First-principles data

WCl6 adsorbed on bare Mo(110), coverage 0.89 per nm², intact by rev-vdW-DF2 (remark: at best metastable, as a reacted form is lower in r2SCAN+rVV10) → shortest Cl-Mo bond length between adsorbate and surface 2.48 Å